{"formula": "EuI2", "sg": "Pbca", "xc": "r²SCAN", "highest spin magnetic moment among all atomic sites [μB]": 6.986}
{"formula": "(100)-oriented Sc3AuO6 surface", "sg": "P-1", "case": "slab thickness = 12.7 Å", "xc": "HSE06", "surface formation energy [J/m2]": 1.39}
{"formula": "Tl2SnTe5", "sg": "Fmmm", "case": "neutral Tl antisite on the Te site (Tl_Te) (site 2 of 4), vs. pure elements, 32 atoms/cell", "xc": "PET-OMAD-S (machine-learned potential)", "defect formation energy [eV]": 0.00}
{"formula": "Be6NiO8", "sg": "Fm-3m", "xc": "MACE-MPA-0+D3(BJ) (machine-learned potential)", "stiffness matrix element C11 [GPa]": 156.9, "stiffness matrix element C12 [GPa]": 175.4, "stiffness matrix element C44 [GPa]": 174.5, "largest normal-mode wavenumber at the simulation cell's Brillouin-zone center [cm⁻¹]": 719.8}
{"formula": "ScB4", "sg": "P4/mbm", "xc": "HSE06", "density of states N(E) averaged over approximately E_F ± 0.4 eV [states/eV per atom]": 0.101}
{"formula": "CsH2N", "sg": "P21/m", "case": "(010) surface, 10.4 Å film", "xc": "PBEsol+D3(BJ)", "calculated minimum direct band gap [eV]": 1.712}
{"formula": "ScSbSe3", "sg": "P21/m", "xc": "LDA", "remark": "doubtful: it includes the strain energy of another functional's geometry", "formation energy from the elements [eV/atom]": -0.96}
{"formula": "(110)-oriented Sr5N2S2 surface", "sg": "C2/m", "case": "slab thickness = 13.4 Å", "xc": "LDA", "remark": "doubtful: it includes the strain energy of another functional's geometry", "surface formation energy [J/m2]": 0.74}
{"formula": "(100)-oriented CoPS surface", "sg": "Pmn21", "case": "slab thickness = 13.4 Å", "xc": "HISS", "remark": "doubtful: it includes the strain energy of another functional's geometry", "surface formation energy [J/m2]": 1.89}
{"formula": "Cd4Zn3S5Te2", "sg": "R3m", "case": "neutral Te antisite on the Cd site (Te_Cd) (site 2 of 4), vs. pure elements, 42 atoms/cell", "xc": "PBEsol", "defect formation energy [eV]": 2.81}
{"formula": "TaTiMoAl8Ni", "sg": "P3m1", "xc": "HSE06", "calculated band gap [eV]": 0.00}
{"formula": "zinc-blende GaBi", "sg": "F-43m", "xc": "PBEsol", "V/N [Å3/atom]": 31.7}